## PtCuF₆ (space group R3̄, rhombohedral)
vdW-DF-cx results
computed band gap: 0.00 eV

## Au2O3 (space group Fdd2)
HSE06 results
computed band gap: 2.59 eV

## Ga₄YN₅ (space group I4/m, tetragonal), on the lattice of ScGa4N5
HSE06 results
computed band gap: 2.69 eV

## Al₃P₂As (space group P3m1, trigonal), +0.75% uniaxial strain along [1-100]
PBEsol+D3 results
computed band gap: 1.20 eV

## HfMgF₆ (space group R3̄, rhombohedral)
revPBE0+SOC results
computed band gap: 10.63 eV

## CaGeO₃ perovskite (space group Pnma, orthorhombic), +1% uniaxial strain along [001], other dimensions held
HSE06 results
computed band gap: 3.80 eV

## SnMg₂SiN₄ (space group I4̄, tetragonal)
HISS results
computed band gap: 4.25 eV

## InB₃N₄ (space group Cm, monoclinic)
r2SCAN+rVV10 results
computed band gap: 0.93 eV

## SnCaSr₂Te₄ (space group P2/m, monoclinic)
HSE06 results
computed band gap: 2.17 eV

## SnPbS₃ (space group C2/m, monoclinic)
HSEsol results
computed band gap: 1.15 eV
experiment: SnPbS3 (orthorhombic, Pnma): band gap 1.05 eV

## RuV₃ (space group Immm, orthorhombic), on the lattice of Nb3Ru
r2SCAN+SOC results
computed band gap: 0.00 eV

## Pt₇Zr (space group Fm3̄m, cubic)
HSE12+SOC results
computed band gap: 0.00 eV

## GaMn (space group P2₁3, cubic), at 5 GPa
PBEsol results
computed band gap: 0.00 eV

## Cd2Mg2SeTe3 (space group R3m)
optB86b-vdW results
computed band gap: 1.04 eV

## BSe (space group R3̄m, rhombohedral), +1.6% biaxial strain in the (0001) plane
GW (G₀W₀@r2SCAN) results
computed band gap: 2.75 eV

## PbF4 (space group Fdd2), on the lattice of ZrF4
r2SCAN0 results
computed band gap: 4.79 eV